Crystal	Symmetry	System	Method	Remark	Result
(11-20) IrCo surface	P-6m2, No. 187	t_film = 6.6 Å	HISS	-	density of states within about 0.2 eV of the Fermi energy 0.258 states/eV per atom; spin polarization near the Fermi level 19.29 %; largest local magnetic moment (spin contribution) 2.373 μB
(11-20) Sc2HfIr2 surface	P-3m1, No. 164	t_film = 6.7 Å	optB88-vdW	-	density of states within about 0.2 eV of the Fermi energy 0.896 states/eV per atom
(11-20) CaY2Te3 surface	P-3m1, No. 164	t_film = 10.9 Å	vdW-DF2	-	density of states within about 0.2 eV of the Fermi energy 0.754 states/eV per atom
ScZrRuCo	P4mm, No. 99	-	DFT-HSE06	-	density of states within about 0.2 eV of the Fermi energy 0.341 states/eV per atom; spin polarization near the Fermi level 34.30 %
(0 0 1) TiNiAl2 surface	Cmcm, No. 63	t_film = 12.5 Å	DFT-r2SCAN	-	density of states within about 0.2 eV of the Fermi energy 0.703 states/eV per atom
ZrMo4	-	(100) film, about 7 Å thick ({210} on the underlying cubic axes), with Nb for the outermost Mo	DFT-HSE06	doubtful	density of states within about 0.2 eV of the Fermi energy 0.707 states/eV per atom
MgRhSb	F-43m	(110) surface, 10.9 Å film	DFT-HSE06	-	density of states within about 0.2 eV of the Fermi energy 0.556 states/eV per atom
Ti5Si	R32	(10-10) surface, 4.3 Å film	DFT-r2SCAN	-	density of states within about 0.2 eV of the Fermi energy 1.154 states/eV per atom
PdAuIn	R-3m	(11-20) surface, 6.6 Å film	DFT-PBEsol	-	density of states within about 0.2 eV of the Fermi energy 0.352 states/eV per atom
Nb2CSe2	R-3m, No. 166	sheet, 2-layer	rev-vdW-DF2	-	density of states within about 0.2 eV of the Fermi energy 0.233 states/eV per atom
YAu2Ga2	I4/mmm, No. 139	-	DFT-r2SCAN	-	density of states within about 0.2 eV of the Fermi energy 0.432 states/eV per atom
Ca2AgGaN	P21/m	(001) surface, 7.4 Å film	DFT-PBEsol	-	density of states within about 0.2 eV of the Fermi energy 0.344 states/eV per atom
Sc6PtSe2	P-62m	(10-10) surface, 6.5 Å film	DFT-HSE06	-	density of states within about 0.2 eV of the Fermi energy 0.880 states/eV per atom
(10-10) ordered Ba0.5Sr0.5 surface	P-3m1, No. 164	t_film = 11.0 Å	MS0	doubtful	density of states within about 0.2 eV of the Fermi energy 1.699 states/eV per atom
Co2Sb3	R-3c, No. 167	-	DFT-PBEsol	-	density of states within about 0.2 eV of the Fermi energy 0.801 states/eV per atom; polycrystalline shear modulus in the Voigt-Reuss-Hill approximation 52.28 GPa; Hill Young's modulus E_H 136.9 GPa; elastic constant C11 177.4 GPa; elastic constant C12 84.45 GPa; elastic constant C13 97.88 GPa
(10-10) Zr2Fe3Si surface	P63/mmc, No. 194	t_film = 8.5 Å	DFT-PBEsol	-	density of states within about 0.2 eV of the Fermi energy 0.905 states/eV per atom; spin polarization near the Fermi level -22.09 %; largest local magnetic moment (spin contribution) 2.140 μB